Computed values

At the r2SCAN level, an In atom (bonded to 4 O and 1 H; to 5 O without the defect; 1.97 Å from the defect) at an O vacancy holding one H (charge +1; as H on metal; the missing O was bonded to 4 In; nearest metals In at 2.2 Å, In at 2.3 Å, In at 2.5 Å, In at 2.5 Å and Ga at 3.5 Å) in amorphous InGaZnO4 of low density (5.53 g/cm³) (remark: not checked against measurements; a learned potential made the glass; without the cell's charged background, about 0.2 eV higher per unit of positive charge; with the core hole its sign may differ) shows an initial-state In 1s core-level binding energy shift relative to the In average in the defect-free film of 0.86 eV and an initial-state indium 1s core-electron binding energy minus that of the same atom without the defect of 0.43 eV.